- zinc-blende GaN doped with 12.5% Be on the cation sublattice and compensated by 4.17% vacancies on the N sublattice, stress-free, one quasi-random Ga42Be6N46 cell: HSE06 on r2SCAN+rVV10 geometries (remark: not checked against measurements) ΔE vs. wurtzite (B4) 43.9 meV per formula unit
- trigonal Ga3 Ni2 in P-3m1: RPBE lattice parameter a 4.1214 angstrom, lattice parameter c 4.9561 angstrom [measured: a = 4.054, c = 4.882 Å (β', trigonal or hexagonal)]
- clean (110) facet of W, reaction AcOH → OAc* + H* (by O-H scission; AcOH = acetic acid), 1.13 nm² cell: optB88-vdW//r2SCAN+rVV10 (remark: r2SCAN+rVV10 missed its lab check on barriers) E_TS − E(separated reactants) -0.97 eV
- O2(ads) → 2 O(ads) on Cp-covered Ru(0001) (1.9 Cp nm⁻²), 1.59 nm² cell: harmonic transition-state theory on optB88-vdW//rev-vdW-DF2 (remark: the same calculation in rev-vdW-DF2 missed its lab check on clean surfaces' barriers; any barrier to entering the layer is left out; the saddle is mainly another motion than the bond's breaking) decadic logarithm of the reactive sticking coefficient at 300 °C in the absence of blocking by the layer 0.0
- gaseous ScMe3, name: trimethylscandium: ωB97M-V//ωB97X-D3(BJ) E(cation//cation) − E(cation//neutral) -0.76 eV, E(anion//anion) − E(anion//neutral) -0.15 eV
- CH2NH2 adsorbed on Al-terminated γ-TiAl(110): rev-vdW-DF2 d(C_ads–Al_surf), shortest 2.05 angstrom, d(N_ads–Al_surf), shortest 2.03 angstrom, intra-adsorbate C–H bond length 1.10 angstrom, intra-adsorbate C–N bond length 1.51 angstrom, intra-adsorbate N–H bond length 1.03 angstrom
- wurtzite zinc oxide, O-site P (PO), neutral, 1 unpaired electron: DFT-r2SCAN P displacement from the ideal lattice site 0.04 angstrom
- cubic aluminum antimonide, Ni interstitial (Ni(i)): DFT-HSE06 (remark: a lower state may be missing; spin-orbit coupling matters here, and is left out; less sure for a partly filled d or f shell; this method missed its lab check) E(+/0) - E_VBM 0.50 eV, E_CBM - E(+/0) 1.26 eV
- carbon substituted for silicon at the (011) twin boundary in MnP-structured NiSi, 1.51 solute atoms per nm²: PBEsol + Landauer transport (remark: the same calculation in r2SCAN missed its lab check on pure metals' clean boundaries; may not be converged) ΔRA relative to the clean boundary -0.010 fΩ m², resistance-area product 1.77 fΩ m², average probability of electron reflection 50.3 %, G/A (Landauer) 0.2834 ×10¹⁵ S/m²
- bare silicon (001) surface with a 2×1 reconstruction, band of the scissor of SiH2 bonded to C and Ge (one mode per cell) at the reacting site after the step SiH3CH3(g) → SiH2CH3* + H* (at the two atoms of one dimer (bare Si and bare Ge)), 2.4 nm² cell: r2SCAN+rVV10 (remark: not checked against measurements; this method's intensities are noisy on Si and Ge, and weak ones by twofold or more; the product may have lower forms) surface-normal component of the infrared intensity per cell 2.2 km/mol
- bare Mo(110), N atom (bonded to H, C and N, and to Mo of the surface) of intact adsorbed benzotriazole, coverage 0.89 per nm²: r2SCAN ΔSCF on r2SCAN+rVV10 geometries (remark: not checked against measurements) core-level N 1s binding-energy shift (relative to N bonded to H, C and N in gaseous benzotriazole, after adding the adsorbate-free surface's work function) -1.74 eV, initial-state part of the N 1s shift (relative to N bonded to H, C and N in gaseous benzotriazole, after adding the adsorbate-free surface's work function) 1.06 eV, final-state (screening) part of the N 1s shift (relative to N bonded to H, C and N in gaseous benzotriazole, after adding the adsorbate-free surface's work function) -2.80 eV
- clean germanium (001) surface with a 2×1 reconstruction, reaction PH3(g) → PH2* + H* (dissociative adsorption; PH2 goes to the Ga atom and H to the Ge atom) at the two atoms of one dimer (bare Ge and bare Ga), 2.56 nm² cell: rev-vdW-DF2//r2SCAN+rVV10 (remark: not checked against measurements; the adsorbed state is at another site) energy of adsorption before reaction, with negative values for bound states -0.83 eV
- fcc copper, Ga–vacancy pair moving on the Cu sublattice, path: the lowest for long-range travel: DFT-PBEsol (remark: a rival form or path lies close; this method missed its lab check) lowest principal value of the elastic dipole difference, saddle point minus orientation-averaged ground state (positive = expansive) -0.8 eV, middle principal value of the elastic dipole difference between the transition state and the orientational average of the ground state, positive for expansion 0.1 eV, max. principal value of the migration dipole tensor, transition state minus orientational average of the ground state (> 0 for expansion) 5.8 eV
- bixbyite In2O3 in Ia-3, vacancy of In next to a vacancy of O, charge 0, spin 1/2, on the In site with 6 O at a mean 2.19 Å, about C1 symmetry, nucleus: O with 3 In at 2.17 to 2.28 Å, with the most spin: DD-PBE0 on HSE06 geometries (remark: this charge is never the stable one) isotropic part of the ¹⁷O hyperfine tensor -50.4 MHz, electron–nuclear dipolar coupling constant T for ¹⁷O (A∥ = A_iso + 2T) -131 MHz, oxygen-17 quadrupole coupling constant (QCC) -13.4 MHz, site spin magnetisation (Voronoi-cell integration) 0.899 electrons
- fourth transition state in the aqueous cleavage of the Si-O bond of Si(OH)F2-OSiH3 (a cluster model of SiO2) by NH3, 3 further explicit waters, etchant at 1 mol/L, associative path; at this point: Si-O breaks: B3LYP-D4/C-PCM distance between the central Si and the leaving O 2.692 angstrom, modulus of the imaginary frequency ω_i 135 cm⁻¹
- ZrO2 (polar orthorhombic, Pca2_1) co-doped with Y on 3.12% and Ga on 3.12% of cation sites, with charge-compensating vacancies on 1.56% of the O sublattice, stress-free, one quasi-random Zr30YGaO63 cell, lowest unconstrained path found for polarization reversal in 32 formula units: HSE06 on r2SCAN+rVV10 geometries calculated band-gap energy (at the transition state) 5.3 eV
- TiO2 in the rutile structure with Ti partially replaced by Al and Ta (1 and 1, respectively, in 8 formula units), lowest arrangement found, (101) film clamped to the lattice of SnO2, space group P1, the ideal rutile cell's axes, single domain at 0 K and fixed strain: DFT (LDA) (remark: the same calculation in r2SCAN+rVV10 missed its lab check; for one orientation of the dopants; undoped rutile TiO2 comes out much too soft) directionally averaged static relative permittivity ε_r 113, static k value in the film thickness direction 88.9, zero-frequency relative permittivity along a 133, static κ along the b axis 110, static dielectric constant along c 96.0
- diamond-cubic germanium, S–O defect pair (S(Ge)–O(i)), at the measured lattice, charge +2, atom: Ge with 1 O at 1.76 Å, 2 Ge at 2.44 Å and 1 S at 2.45 Å, 1.8 Å from the defect: r2SCAN ΔSCF (remark: such values missed their lab check; one k-point can split like atoms by about 0.3 eV) initial-state term of ΔE_B(Ge 2p) (defective minus perfect crystal) 1.06 eV
- Sn(NMe2)4 adsorbed on amorphous InGaZnO4 with 6.9 OH per nm², coverage 0.86 per nm², reacted: SnC8H25N4 (with H from the surface, on Ga and O): RPBE-D3//r2SCAN+rVV10 (remark: not checked against measurements; one small patch, and a learned potential made the glass; the surface is metastable, as it has a lower form; other products may be lower) reaction energy for chemisorption from the gas, with reaction at the surface (negative = exothermic) -2.30 eV
- A-lanthanum oxide, O-site F (FO), charge 0, spin 1/2, on the O site with 6 La at a mean 2.73 Å, about C3v symmetry, nucleus: La with 7 O at 2.35 to 2.73 Å, 3.88 Å from the atom with the most spin, mean of 3 alike: r2SCAN on HSE06 geometries (remark: this charge is never the stable one; the defect's images may have set the spin's place) site spin magnetisation (Voronoi-cell integration) 0.002 electrons
- SiH2I + Br channel of gas-phase SiH2BrI dissociation: r2SCAN-D4//ωB97X-D3(BJ) (remark: not checked against measurements) bond dissociation energy D_0 3.78 eV
- cubic Al1 Sc1 in Pm-3m, Sc-on-Al antisite defect (ScAl): r2SCAN + dilute-defect thermodynamics with r2SCAN vibrations (remark: not checked against measurements) log10 c_eq (per lattice site) at 400 °C, stoichiometric composition -6.1, log10 c_eq (per lattice site) at 400 °C, Al-rich by 0.2 at.% -9.8, log10 c_eq (per lattice site) at 400 °C, Sc-rich by 0.2 at.% -2.7
- gas-phase dissociative electron attachment e⁻ + ZrF4(NHMe2) → ZrF3(NHMe2) + F⁻: r2SCAN-D4//ωB97X-D3(BJ) (remark: not checked against measurements) thermochemical threshold E_th(0 K) 3.45 eV
- antipolar orthorhombic (Pbca) Hf0.5Zr0.5O2 co-doped with 6.25 cat.% In and 6.25 cat.% Ta, stress-free, one quasi-random Hf14Zr14In2Ta2O64 cell: r2SCAN+rVV10 (remark: not checked against measurements) calculated band-gap energy (counting any defect levels) 4.2 eV
- the gas-phase silylation AlCl3 + SiH2Cl2 → Al(SiHCl2)Cl2 + HCl: r2SCAN-D4//ωB97X-D3(BJ) (remark: not checked against measurements; the saddle lies below the separated products) H(TS) − H(separated reactants) at 298 K on the singlet (S = 0) surface 143.4 kJ/mol
- orthorhombic hafnium oxide (HfO2) in Pca21, N–H defect pair (N(O)–H(i)), in its lowest form at each charge: DD-r2SCAN (remark: not checked against measurements) lowest principal value of the force dipole tensor at defect charge q = 0 (positive when it dilates the crystal) 1.4 eV, middle principal value of the elastic dipole tensor P_ij at q = 0 (positive = expands the crystal) 4.2 eV, maximum eigenvalue of the elastic dipole tensor P_ij for q = 0 (positive = expansive) 5.4 eV
- aqueous [HfF(OH)3(H2O)3], capped octahedral, singlet: ωB97M-V/SMD//B3LYP-D4 with 12 explicit outer waters total outer-water charge (IAO) -0.03 e
- aqueous speciation reaction [Zr(OH)4(H2O)2] + CH4N2O = [Zr(CH4N2O)(OH)4(H2O)] + H2O, ligand, in any protonation state: urea: ωB97M-V/SMD//B3LYP-D4 with 12 explicit outer waters plus a DLPNO-CCSD(T) correction found without them (remark: not checked against measurements, and ωB97M-V/SMD's mean absolute error on binding constants is 1.8 log units) logarithm of the equilibrium constant (log_10 K) at 25 °C 0.9
- 4H-SiC in P63mc, interstitial Au, net spin 0 μB at charge +1 and 1 μB at charge 0, in a metastable form at charge +1: HISS (remark: one charge is never the lowest (negative U); such values missed their lab check) FWHM at 0 K of the luminescence from electron capture by a centre of charge +1 0.35 eV, luminescence band width at 0 K for capture of a hole by the defect with charge 0 0.35 eV
- neutral Be atom interacting with a neutral Te atom in vacuum, lowest electronic state found, spin-unrestricted: scalar-relativistic r2SCAN S² expectation value at an internuclear distance of 0.4 Å 0.00, S² expectation value at an internuclear distance of 0.45 Å 0.00, S² expectation value at an internuclear distance of 0.5 Å 0.00, S² expectation value at an internuclear distance of 0.6 Å 0.00, S² expectation value at an internuclear distance of 0.7 Å 0.00, S² expectation value at an internuclear distance of 0.8 Å 0.00
- monoclinic ordered In0.125Al0.875N in Cm, In-site C (CIn), an ordered alloy: DD-RSH-CAM (remark: a charge may not be stable; this method missed its lab check on levels) luminescence band width at room temperature for capture of a hole by the defect with charge 0 0.78 eV
- the third intermediate in the aqueous cleavage of the Si-N bond of SiF3-NHSiH3 (a cluster model of silicon nitride) by NH2O⁻, 3 further explicit waters, etchant at 1 mol/L, associative path; at this point: adduct: ωB97M-V/SMD//B3LYP-D4 Si–N(leaving group) Wiberg bond index 0.65, intrinsic atomic orbital (IAO) charge on the Si center 1.90 e, IAO-derived partial atomic charge on the N being displaced -1.20 e